Calculated properties

LaAgF4 (R-3m) / SevenNet-l3i5 (machine-learned potential) / frequency of the lowest Γ-point optical mode (negative values denote imaginary frequencies) 45.51 1/cm
CuCoTi2 (P21/m) / PET-OMat-S (machine-learned potential) / frequency of the lowest Γ-point optical mode (negative values denote imaginary frequencies) 102.2 1/cm
V2N (I41/amd) / PET-MAD-S 1.6 (machine-learned potential) / frequency of the lowest Γ-point optical mode (negative values denote imaginary frequencies) 185.0 1/cm
ZnHgSe2 (P63mc) / Stillinger-Weber (force field) / frequency of the lowest Γ-point optical mode (negative values denote imaginary frequencies) 31.12 1/cm
ScTaO4 (I41md) / DFT (PBEsol) / frequency of the lowest Γ-point optical mode (negative values denote imaginary frequencies) 87.08 1/cm
Hg5SSe4 (R3m) / PET-MAD-S 1.6 (machine-learned potential) / frequency of the lowest Γ-point optical mode (negative values denote imaginary frequencies) 16.55 1/cm
LaSr (P-6m2) / DFT (PBEsol) / frequency of the lowest Γ-point optical mode (negative values denote imaginary frequencies) 53.45 1/cm
PtCoSi2 (Pmc21) / PET-OMat-S (machine-learned potential) / frequency of the lowest Γ-point optical mode (negative values denote imaginary frequencies) 81.44 1/cm
CoPtAuCu (Pmm2) / SevenNet-0 (machine-learned potential) / frequency of the lowest Γ-point optical mode (negative values denote imaginary frequencies) 51.54 1/cm
Bi4Sb2Te9 (Cm) / PET-MAD-S 1.6+D3(BJ) (machine-learned potential) / frequency of the lowest Γ-point optical mode (negative values denote imaginary frequencies) 34.44 1/cm
VMoH (Cm) / AM05 / frequency of the lowest Γ-point optical mode (negative values denote imaginary frequencies) 166.6 1/cm
Al5PAs4 (R3m) / DFT (PBE) / frequency of the lowest Γ-point optical mode (negative values denote imaginary frequencies) 52.86 1/cm
ZnGeN2 (R3m) / MACE-MPA-0+D3(BJ) (machine-learned potential) / frequency of the lowest Γ-point optical mode (negative values denote imaginary frequencies) 113.0 1/cm
Ti2HfN3 (I4/mmm) / PET-OMAD-S (machine-learned potential) / frequency of the lowest Γ-point optical mode (negative values denote imaginary frequencies) 154.4 1/cm
MoSiC2 (P63mc) / PET-MAD-S 1.6 (machine-learned potential) / frequency of the lowest Γ-point optical mode (negative values denote imaginary frequencies) 88.82 1/cm
CuAl4 (C2/m) / MACE-MPA-0 (machine-learned potential) / frequency of the lowest Γ-point optical mode (negative values denote imaginary frequencies) 84.47 1/cm
Al2Ga2Sr (C2/m) / PET-OMat-S (machine-learned potential) / frequency of the lowest Γ-point optical mode (negative values denote imaginary frequencies) 53.94 1/cm
SnPbSSe (R3m) / DFT (PBEsol) / frequency of the lowest Γ-point optical mode (negative values denote imaginary frequencies) 43.70 1/cm
WNb2CN2 (P3m1) / PET-OMAD-S (machine-learned potential) / frequency of the lowest Γ-point optical mode (negative values denote imaginary frequencies) 144.4 1/cm
Al2GaAsSb2 (Imm2) / DFT (PBEsol) / frequency of the lowest Γ-point optical mode (negative values denote imaginary frequencies) 60.46 1/cm
Ti2N2O (Cmc21) / MACE-MPA-0 (machine-learned potential) / frequency of the lowest Γ-point optical mode (negative values denote imaginary frequencies) 79.82 1/cm
ZrLiSiP (P4/nmm) / PET-OMat-S (machine-learned potential) / frequency of the lowest Γ-point optical mode (negative values denote imaginary frequencies) 121.0 1/cm
In5AsSb4 (I-4m2) / DFT (PBE) / frequency of the lowest Γ-point optical mode (negative values denote imaginary frequencies) 35.20 1/cm
SnMg2S3 (Immm) / DFT (PBEsol) / frequency of the lowest Γ-point optical mode (negative values denote imaginary frequencies) 91.76 1/cm